DFT results

Task: estimate the PBE+D3(BJ) result for GeSSe (P3m1).
Answer: lowest optical phonon at the zone centre (negative if imaginary) 140.9 cm⁻¹

Q: What does SevenNet-0 (machine-learned potential) give for YNa2Te2F (#65)?
A: The lowest optical phonon at the zone centre (negative if imaginary) is -109.6 cm⁻¹.

Q: What does PBE give for Sc2AlN3 (#71) (remark: doubtful)?
A: The lowest optical phonon at the zone centre (negative if imaginary) is 42.05 cm⁻¹.

Q: What does PET-OMat-S (machine-learned potential) give for Hg2AuBi (F-43m)?
A: The lowest optical phonon at the zone centre (negative if imaginary) is 32.83 cm⁻¹.

Task: estimate the Stillinger-Weber (force field) result for Zn5Hg2CdTe8 (#6).
Answer: lowest optical phonon at the zone centre (negative if imaginary) 33.24 cm⁻¹

Q: What does PET-MAD-S 1.6 (machine-learned potential) give for Zr2N2O (#11) ((001) biaxial strain, ε_∥ = +3%, ε_⊥ = 0)?
A: The lowest optical phonon at the zone centre (negative if imaginary) is -81.23 cm⁻¹.

Q: What does MACE-MPA-0 (machine-learned potential) give for Mn6ZnAlC2 (P4/mmm)?
A: The lowest optical phonon at the zone centre (negative if imaginary) is 119.7 cm⁻¹.

Task: estimate the PBEsol result for Mg4YbSrSb4 (#10).
Answer: lowest optical phonon at the zone centre (negative if imaginary) 59.31 cm⁻¹

Task: estimate the PET-OMat-S (machine-learned potential) result for InAlPSb (Pmm2) (-2% biaxial strain in the (001) plane).
Answer: lowest optical phonon at the zone centre (negative if imaginary) 62.41 cm⁻¹

Task: estimate the GFN1-xTB (tight binding) result for GaB3N2P2 (#44).
Answer: lowest optical phonon at the zone centre (negative if imaginary) -66.64 cm⁻¹

Task: estimate the SevenNet-0 (machine-learned potential) result for AlAuSeTe (#160).
Answer: lowest optical phonon at the zone centre (negative if imaginary) 35.03 cm⁻¹

Task: estimate the PBE result for In2AsSb (P-4m2) (at 3 GPa).
Answer: lowest optical phonon at the zone centre (negative if imaginary) 33.93 cm⁻¹